Calculated properties

formula & symmetry & method & net magnetic moment [μB per atom] \\
\hline
Na2LiPt2O6 & C2/m & r2SCAN & 0.09 \\
Np$_2$In$_5$Cl$_{12}$ & C2/m, monoclinic & r²SCAN+U & 0.37 \\
Na3EuF6 & R-3 & r2SCAN & 0.60 \\
CrBiO$_4$ & Fddd, orthorhombic & r²SCAN+U & 0.17 \\
Na6InCl8 & Fm-3m & r2SCAN & 0.00 \\
NpMnLi$_2$Cl$_8$ & P2/m, monoclinic & r²SCAN+U & 0.00 \\
ZnMn$_2$Cr & Fm$\bar{3}$m, cubic & r2SCAN & 1.01 \\
MnPdVSe4 & Cm & r2SCAN & 0.00 \\
Y$_2$EuSi$_3$O$_{10}$ & P$\bar{1}$, triclinic & r2SCAN & 0.44 \\
La$_2$Cl$_5$ & P2$_1$/m, monoclinic & r²SCAN+rVV10 & 0.00 \\
Li4Mn3FeO8 & R-3m & r²SCAN+U & 0.44 \\
V6RhAu & Pm-3 & r2SCAN & 0.00 \\
AcCe$_3$La$_4$N$_8$ & R$\bar{3}$m, rhombohedral & r2SCAN & 0.00 \\
Cr$_4$OF$_{11}$ & P2, monoclinic & r²SCAN+U & 0.69 \\
CeTaO4 & I41/a & r²SCAN+U & 0.17 \\
V$_2$UAg$_2$Se$_6$ & C2/m, monoclinic & r2SCAN & 0.55 \\
UTeI & Pmmn, orthorhombic & r²SCAN+rVV10 & 0.00 \\
Ba3InGa2O8 & C2/m & r2SCAN & 0.07 \\
NiCu$_2$PSe$_4$ & P1, triclinic & r2SCAN & 0.00 \\
Mn2FeRuN4 & P1 & r2SCAN & 0.00 \\
K2TlNp2O7 & P-1 & r²SCAN+U & 0.00 \\
Fe3Ga2Si3 & P-1 & r2SCAN & 0.00 \\
C18H16CoN14O2 & P-1 & r²SCAN+rVV10 & 0.06 \\
HgEu & Pm$\bar{3}$m, cubic & r2SCAN & 0.00 \\
CoY$_2$ & C2/m, monoclinic & r2SCAN & 0.00 \\
Li$_3$FeCO$_7$P & P2$_1$/m, monoclinic & r²SCAN+U & 0.00 \\
NpK$_2$Cl$_6$ & C2/m, monoclinic & r²SCAN+rVV10 & 0.33 \\
BiPd$_9$Ni$_2$ & P4/mmm, tetragonal & r2SCAN & 0.33 \\
ReSrF$_6$ & R$\bar{3}$, rhombohedral & r2SCAN & 0.00 \\
AuPt$_2$V & P4/mmm, tetragonal & r2SCAN & 0.00 \\
Sn$_6$ThCe & P4/mmm, tetragonal & r2SCAN & 0.00 \\
Y3MnGa3 & #12 & r2SCAN & 0.40 \\